Simulation summary

Na4HgP2 (sodium mercury phosphide) [R-3m, no. 166]
functional: DFT-PBEsol
lowest optical phonon at the zone centre (negative if imaginary): 42.12 cm⁻¹

Ba2RuTiO6 (barium ruthenium titanium oxide) [P4/mmm, no. 123]
functional: SevenNet-l3i5 (machine-learned potential)
lowest optical phonon at the zone centre (negative if imaginary): -212.3 cm⁻¹

Hf-Au compound Hf2Au [I4/mmm, no. 139]
functional: optB88-vdW
lowest optical phonon at the zone centre (negative if imaginary): 76.69 cm⁻¹

lonsdaleite germanium, -0.5% uniaxial strain along [11-20]
functional: DFT (LDA)
lowest optical phonon at the zone centre (negative if imaginary): 52.77 cm⁻¹

Sb2SeTe2, atomically thin sheet, +2% biaxial strain in its plane
functional: PET-MAD-S 1.6+D3(BJ) (machine-learned potential)
lowest optical phonon at the zone centre (negative if imaginary): 50.43 cm⁻¹

Pb3SnRu2O9 (lead tin ruthenium oxide) [P4/mmm, no. 123]
functional: MACE-MPA-0 (machine-learned potential)
lowest optical phonon at the zone centre (negative if imaginary): -81.87 cm⁻¹

BiSbSnTe4, atomically thin sheet
functional: DFT-PBE
lowest optical phonon at the zone centre (negative if imaginary): 27.26 cm⁻¹

SSeZr [C2/m, no. 12], -0.75% uniaxial strain along [010]
functional: GFN1-xTB (tight binding)
remark: doubtful: it relaxed to a cell whose proportions differ from the given one's by over 8%
lowest optical phonon at the zone centre (negative if imaginary): 51.92 cm⁻¹

hcp Ir [P63/mmc]
functional: revPBE
lowest optical phonon at the zone centre (negative if imaginary): 116.9 cm⁻¹

Br3I3K2W [R3m, no. 160]
functional: PET-OMat-S (machine-learned potential)
lowest optical phonon at the zone centre (negative if imaginary): -28.84 cm⁻¹

TaPbSe2 (tantalum lead selenide) [P-6m2, no. 187]
functional: DFT-r2SCAN
lowest optical phonon at the zone centre (negative if imaginary): 21.38 cm⁻¹

Ta-Mo compound Ta3Mo [P4/mmm, no. 123], -1.5% biaxial strain in the (001) plane
functional: DFT (LDA)
lowest optical phonon at the zone centre (negative if imaginary): 132.4 cm⁻¹

Cd2SSe, atomically thin sheet, on the lattice of Sn2SSe
functional: PET-OMat-S (machine-learned potential)
lowest optical phonon at the zone centre (negative if imaginary): -108.3 cm⁻¹

wurtzite cadmium telluride
functional: DFT-r2SCAN
lowest optical phonon at the zone centre (negative if imaginary): 25.32 cm⁻¹

CdZn3S4 (cadmium zinc sulfide) [P3m1, no. 156], -0.75% biaxial strain in the (10-10) plane
functional: DFT-PBE
lowest optical phonon at the zone centre (negative if imaginary): 41.65 cm⁻¹
mean electronic relative permittivity: 5.960

Ga2In2SSe3 [P3m1, no. 156]
functional: PBE+D3(BJ)
lowest optical phonon at the zone centre (negative if imaginary): 18.37 cm⁻¹